| Formula | System | Method | Remark | Transition level above valence band of amorphous InGaZnO4 (+2/+1) [eV] |
|---|---|---|---|---|
| V_O defect in the interface region of a-SiO<sub>2</sub> on a-InGaZnO<sub>4</sub>, interface model 2 | 3.2 Å from interface 1 on the amorphous InGaZnO<sub>4</sub> side | HISS | one site in one model; a metastable level in HSE06; the glass itself may hold the carrier; a nearby site is lower; a lower state of another sort isn't counted; a lower structure may be missing; the same calculation in HSE06 missed its lab check | 2.82 |